First-principles data

With DFT-PBEsol, we obtain for the (100) surface plane of Hf2Zr3Rh3 [No. 71] (film thickness 5.1 Å) a work function Φ of 3.94 eV.

Calculations on the (100) surface of Zr2Ni2Ag [P4/mbm] (10.5 Å film) with DFT-HSE06 yield a work function Φ of 3.54 eV.

Calculations on a film with its surfaces parallel to the (001) planes of Mg5TiIr6 (approximately 13 Å thick, {110} in cubic notation) with DFT-HSE06 yield a work function Φ of 4.01 eV.

Calculations on the (111) surface plane of MgPt3 [No. 221] (film thickness 9.0 Å) with DFT-HSE06 yield a work function Φ of 4.87 eV.

Calculations on the (010) surface of LiAuP2 [C2/m] (14.5 Å film) with DFT-r2SCAN yield a work function Φ of 5.01 eV.

Calculations on a sheet of IrNi3Se8 [P-3m1] (2 layers) with HSE06+D3(BJ) yield a work function Φ of 5.50 eV.

Calculations on the (10-10) surface plane of Ti6ZnTe2 [No. 189] (film thickness 18.3 Å) with v2-sregTM yield a work function Φ of 3.76 eV.

Calculations on the (001) surface plane of Ti6CoCu5 [No. 12] (film thickness 18.9 Å) with DFT (LDA) (remark: doubtful) yield a work function Φ of 3.75 eV.

Calculations on the (10-10) surface plane of IrPt2 [No. 164] (film thickness 7.2 Å) with DFT-r2SCAN yield a work function Φ of 5.59 eV.

Calculations on the (100) surface plane of TaIrNiZn [No. 119] (film thickness 5.8 Å) with DFT-HSE06 yield a work function Φ of 4.55 eV.

With DFT-HSE06, we obtain for the (10-10) surface plane of AgAl5 [No. 164] (film thickness 9.9 Å) a work function Φ of 4.07 eV.

Calculations on the (010) surface plane of SrCuMnTe3 [No. 11] (film thickness 8.3 Å) with DFT-HSE06 yield a work function Φ of 4.80 eV.